Simulation summary

## hydroxylated wurtzite-phase ZnO(10-10) carrying 3.0 terminal and 3.0 bridging OH with 3.0 co-adsorbed H₂O per nm², O atom (in C5HF6O2; bonded to C) of reacted hexafluoroacetylacetone (enol) (split into C5HF6O2 (on Zn) and H (on O)), coverage 0.75 per nm²
HSE06 ΔSCF on r2SCAN+rVV10 geometries results
remark: not checked against measurements; other products may be lower
core-level O 1s binding-energy shift (relative to O bonded to C in gaseous Hhfac): -2.31 eV

## a-SiO₂-coated a-InGaZnO₄, O atom (bonded to 1 Ga at 1.89 Å, 1 W at 1.90 Å and 1 In at 2.22 Å; bonded to the added W; 6.3 Å into the amorphous InGaZnO4 from the other interface) at W on Ga's site with added H (charge +3; spin moment 1 μB; 6.8 Å into the amorphous InGaZnO4 from the interface) in a stack
r2SCAN ΔSCF on HSE06 geometries results
remark: atoms' shifts narrowly missed their lab check; one small model of the interface; the mean of any spin-split line; includes a wider rearrangement of the stack; an unsure alignment
core-level O 1s binding-energy shift (relative to the mean line inside the amorphous InGaZnO4 without the defect): 1.42 eV

## amorphous-phase Ga₂O₃, O atom (neighbours Ga at 1.80 Å (which has 3 O), Ga at 1.83 Å (4 O), Ga at 2.17 Å (5 O); 2.6 Å from the defect) at an O vacancy holding two H (charge 0; as two H on metals; the missing O was bonded to 3 Ga; nearest metals Ga at 1.8 Å, Ga at 1.9 Å, Ga at 2.0 Å, Ga at 2.8 Å and Ga at 3.2 Å)
HSE06 ΔSCF on r2SCAN geometries results
remark: not checked against measurements; a learned potential made the glass
core-level O 1s binding-energy shift (relative to its element's mean in the defect-free film): -0.24 eV

## Ge(001) with an overlayer of HfO₂, O atom (bonded to 3 Hf at 2.05 to 2.20 Å; 3.4 Å from the defect's centre; 1.9 Å into the amorphous HfO2 from the interface) at a Ge dangling bond (backed by three Ge) (charge -1; 0.2 Å into the Ge from the interface) in a stack
HSE06 ΔSCF results
remark: atoms' shifts narrowly missed their lab check; one small model of the interface; includes a wider rearrangement of the stack
core-level O 1s binding-energy shift (relative to the same atom without the defect): 0.16 eV

## amorphous In-Ga oxide (In:Ga = 1:2), O atom (of a hydroxyl; neighbours Ga at 2.03 Å (which has 5 O), Ga at 2.03 Å (5 O), In at 2.15 Å (6 O); H at 0.971 Å; 0.97 Å from the defect) at an O vacancy holding two H (charge +2; as one H on metal and a hydroxyl; the missing O was bonded to 2 In and 1 Ga; nearest metals Ga at 1.9 Å, In at 2.7 Å, Ga at 3.0 Å, Ga at 3.2 Å and In at 3.4 Å)
LAK ΔSCF on r2SCAN geometries results
remark: a learned potential made the glass; without the cell's charged background, about 0.2 eV higher per unit of positive charge
core-level O 1s binding-energy shift (relative to its element's mean in the defect-free film): 1.68 eV

## Si(001) with an overlayer of Al₂O₃, O atom (bonded to 2 Si at 1.65 to 1.67 Å with an angle of 146°; 2.0 Å from the defect's centre; 0.1 Å into the Si from the interface) at a Si dangling bond (backed by two Si and one O) with added F (charge 0; 0.2 Å into the Si from the interface) in a stack
r2SCAN ΔSCF on HSE06 geometries results
remark: atoms' shifts narrowly missed their lab check; one small model of the interface
core-level O 1s binding-energy shift (relative to the same atom without the defect): 0.22 eV

## hexagonal La2O3 (P-3m1), Y on La's site, charge 0, atom: O with 1 Y at 2.32 Å and 3 La at 2.35 Å, 2.3 Å from the defect
r2SCAN ΔSCF results
remark: such values missed their lab check
core-level O 1s binding-energy shift (relative to the same site in the perfect crystal): 0.00 eV
core-level O 1s binding-energy shift (relative to the mean over O's sites in the perfect crystal): 0.13 eV
initial-state part of the O 1s shift (relative to the same site in the perfect crystal): -0.07 eV
final-state (screening) part of the O 1s shift (relative to the same site in the perfect crystal): 0.07 eV

## a-InZnO (In:Zn = 1:5), O atom (of a hydroxyl; neighbours Zn at 1.98 Å (which has 3 O), Zn at 2.02 Å (4 O), Zn at 2.34 Å (6 O); H at 1.002 Å; 1.0 Å from the defect) at interstitial H (charge -1; as a hydroxyl; nearest metals Zn at 2.4 Å, Zn at 2.5 Å, Zn at 2.7 Å, Zn at 2.8 Å and Zn at 2.8 Å)
LAK ΔSCF on r2SCAN geometries results
remark: a learned potential made the glass; it may ionize in a larger cell; metals trap two of the electrons, and in HSE06 such forms are almost never as stable as charge +1; without the cell's charged background, about 0.2 eV higher per unit of positive charge
core-level O 1s binding-energy shift (relative to its element's mean in the defect-free film): 0.47 eV